DFT results

r²SCAN run on EuIr4In2Ge4 (I-42m), at 300 K finished: median free path of the heat carriers = 57 nm, median vg (heat carriers) = 2.4 km/s, median τph (heat carriers) = 20 ps
r²SCAN run on ZnAs2O4 (P42/mbc) finished: mean on-site force constant Φii of Zn = 161 N/m, mean on-site force constant Φii of As = 355 N/m, mean on-site force constant Φii of O = 209 N/m
r²SCAN+rVV10 and r²SCAN run on BaSnS2 (Pm) finished: averaged LO-phonon energy ELO = 29 meV
r²SCAN run on L10 PdZn finished: r.m.s. amplitude of thermal vibration of Pd along the c-axis at T = 298 K = 0.094 Å, rms vibrational amplitude of palladium in a direction perpendicular to c at 298 K = 0.076 Å, r.m.s. amplitude of thermal vibration of Zn along the c-axis at T = 298 K = 0.086 Å, rms vibrational amplitude of zinc in a direction perpendicular to c at 298 K = 0.086 Å